At the r2SCAN level, an Ag-for-Cu substitution in cubic GaCuAuSc (F-43m) (1 in 8) shows a lattice constant a of 6.391 Å, a mean distance from the doped site to its 8 nearest neighbours of 2.829 Å and a change in volume per atom of 1.127 %.
At the r2SCAN level, a (010)-oriented surface of monoclinic MoTa2HfC4 (C2/m) (6.3 Å film) shows a surface energy of 3.2 J/m2.
According to PBEsol, orthorhombic Y3GeC (Cmcm) has a density of states within about 0.4 eV of the Fermi level of 0.757 states/eV per atom.
At the r2SCAN level, monoclinic Al5Cu7Ti (C2) shows a density of states within about 0.4 eV of the Fermi level of 0.338 states/eV per atom.